We ran PBEsol on HSE06 geometries on the V$_\text{O}$-C$_\text{O}$ associate in HfO$_{2}$ in Pca2$_{1}$, No. 29 (charge +3, spin 1/2, on the O site with 3 Hf at a mean 2.10 Å and the O site with 4 Hf at a mean 2.18 Å, about C1 symmetry, nucleus: Hf with 6 O at 2.02 to 2.18 Å, 2.99 Å from the atom with the most spin) (remark: the electron may be partly the host's own; the isotropic part lacks core polarization) and found that its ¹⁷⁷Hf isotropic hyperfine parameter a$_{iso}$ is 15.9 MHz and its ¹⁷⁷Hf dipolar HFC A$_{dip}$ (A∥ = A$_{iso}$ + 2A_dip) is 2.68 MHz.